Simulation summary

r2SCAN+rVV10 gives telluronevskite (Bi3Se2Te) a magnetic moment per atom of 0.00 μB per atom.